Computed values

Within DFT-PBE, Ba2ZrSi2O8 (space group P4bm) is found to have a unit-cell parameter a of 8.842 Å, a unit cell dimension c of 5.268 Å, a ρ of 4.436 g/cm3, a mean distance to the closest neighbouring atom of 1.837 Å, a smallest first-neighbour distance of silicon of 1.605 Å and a distance from Si to its farthest first-shell neighbor of 1.679 Å.

Within DFT-PBE, Au<sub>9</sub>Ag<sub>2</sub>CuIn<sub>3</sub> (space group P3m1, No. 156) (at 8 GPa) is found to have a unit-cell parameter a of 4.486 Å, a unit cell dimension c of 16.57 Å, a ρ of 13.78 g/cm3, a mean distance to the closest neighbouring atom of 2.674 Å, a smallest first-neighbour distance of gold of 2.530 Å and a distance from Au to its farthest first-shell neighbor of 3.330 Å.

Experimentally, LaScO3 (perovskite, Pnma) at ambient pressure has a density of 5.786 g/cm³ (from unit-cell volume). Within DFT (r2SCAN), LaScO<sub>3</sub> (space group P3m1, No. 156) (at 4.5 GPa) is found to have a unit-cell parameter a of 3.672 Å, a unit cell dimension c of 5.746 Å, a ρ of 5.738 g/cm3, a mean distance to the closest neighbouring atom of 2.184 Å, a smallest first-neighbour distance of lanthanum of 2.324 Å and a distance from La to its farthest first-shell neighbor of 2.700 Å.

YNi<sub>2</sub>F<sub>8</sub> (space group I-42m, No. 121) was studied in PBE+U, where its unit-cell parameter a equals 4.856 Å and its unit cell dimension c equals 11.27 Å.

Within DFT (LDA), PdPtNi<sub>2</sub>O<sub>4</sub> (space group C2/m, No. 12) (+2.4% biaxial strain in the (100) plane) is found to have a unit-cell parameter a of 11.75 Å, a length of lattice vector b of 2.880 Å, a unit cell dimension c of 5.018 Å, a ρ of 9.544 g/cm3, a mean distance to the closest neighbouring atom of 1.926 Å and a smallest first-neighbour distance of palladium of 1.961 Å.

Within DFT-PBEsol, Ga<sub>6</sub>AlAs<sub>6</sub>Sb (space group Cm, No. 8) (-1.6% biaxial strain in the (001) plane) is found to have a unit-cell parameter a of 13.26 Å, a length of lattice vector b of 4.006 Å, a unit cell dimension c of 12.36 Å, a ρ of 5.169 g/cm3, a mean distance to the closest neighbouring atom of 2.457 Å and a smallest first-neighbour distance of gallium of 2.434 Å.

Within DFT (r2SCAN), HfTi<sub>2</sub>TaSi<sub>4</sub> (space group Pmmm, No. 47) (at 8 GPa) is found to have a unit-cell parameter a of 3.596 Å, a length of lattice vector b of 4.393 Å, a unit cell dimension c of 7.477 Å, a ρ of 7.978 g/cm3, a mean distance to the closest neighbouring atom of 2.568 Å and a smallest first-neighbour distance of silicon of 2.536 Å.

In the lab, Zr0.5Ti0.5O2 (orthorhombic, Pbcn) shows a density of 5.15 g/cm³ (theoretical density from unit cell). ordered Zr<sub>0.5</sub>Ti<sub>0.5</sub>O<sub>2</sub> (space group P2<sub>1</sub>/m, No. 11) was studied in DFT (r2SCAN) (remark: doubtful: the cell's symmetry or starting geometry may have kept it from a lower structure), where its unit-cell parameter a equals 6.222 Å, its length of lattice vector b equals 3.641 Å, its unit cell dimension c equals 6.701 Å, its ρ equals 4.900 g/cm3, its mean distance to the closest neighbouring atom equals 1.910 Å and its cell angle beta (conventional cell) equals 114.9 deg.

ZrTa<sub>2</sub>Nb<sub>3</sub>N<sub>6</sub> (space group C2/m, No. 12) (at 12 GPa) was studied in DFT-PBE, where its unit-cell parameter a equals 13.53 Å, its length of lattice vector b equals 3.102 Å, its unit cell dimension c equals 6.220 Å, its ρ equals 10.65 g/cm3, its mean distance to the closest neighbouring atom equals 2.176 Å and its smallest first-neighbour distance of tantalum equals 2.162 Å.

Within DFT-PBE, TaWN<sub>2</sub> (space group P3m1, No. 156) (+1% biaxial strain in the (11-20) plane) is found to have a unit-cell parameter a of 3.076 Å, a unit cell dimension c of 6.263 Å, a ρ of 12.86 g/cm3, a mean distance to the closest neighbouring atom of 1.988 Å, a smallest first-neighbour distance of tungsten of 1.974 Å and a distance from W to its farthest first-shell neighbor of 2.116 Å.

Experimentally, LiIO3 (P63) has a = 5.48, c = 5.17 Å (E2_3) and a density of 4.487 g/cm³ (hexagonal). Within DFT-PBEsol, α-LiIO<sub>3</sub> is found to have a unit-cell parameter a of 5.408 Å, a unit cell dimension c of 5.064 Å, a ρ of 4.709 g/cm3 and a mean distance to the closest neighbouring atom of 1.882 Å.

Within DFT-PBEsol, NaLiTa2O6 (space group Fm-3m) (at 2.5 GPa) is found to have a unit-cell parameter a of 7.851 Å, a ρ of 6.696 g/cm3, a mean distance to the closest neighbouring atom of 2.125 Å and an average Na-site bond length (12 nearest neighbors) of 2.776 Å.

Within DFT-PBEsol, ordered KTa<sub>0.5</sub>Nb<sub>0.5</sub>O<sub>3</sub> (space group P4/mmm, No. 123) (+1% biaxial strain in the (001) plane) is found to have a unit-cell parameter a of 4.028 Å, a unit cell dimension c of 7.949 Å, a ρ of 5.770 g/cm3, a mean distance to the closest neighbouring atom of 2.164 Å, a smallest first-neighbour distance of niobium of 1.985 Å and a distance from Nb to its farthest first-shell neighbor of 2.014 Å.

W<sub>2</sub>MoReTe<sub>8</sub> (space group Pm, No. 6) (at 6 GPa) was studied in PBE+D3(BJ), where its unit-cell parameter a equals 6.214 Å, its length of lattice vector b equals 3.393 Å, its unit cell dimension c equals 12.82 Å, its ρ equals 10.33 g/cm3, its mean distance to the closest neighbouring atom equals 2.692 Å and its smallest first-neighbour distance of rhenium equals 2.655 Å.

Ga<sub>2</sub>AlP<sub>2</sub>As (space group P3m1, No. 156) was studied in DFT-PBEsol, where its unit-cell parameter a equals 3.903 Å, its unit cell dimension c equals 9.569 Å, its ρ equals 3.989 g/cm3 and its mean distance to the closest neighbouring atom equals 2.373 Å.

Within DFT-PBE, Ti8Si5Ge3 (space group Cm) (at 2 GPa) is found to have a unit-cell parameter a of 9.906 Å, a length of lattice vector b of 7.802 Å, a unit cell dimension c of 6.622 Å, a ρ of 5.039 g/cm3, a mean distance to the closest neighbouring atom of 2.524 Å and a smallest first-neighbour distance of titanium of 2.500 Å.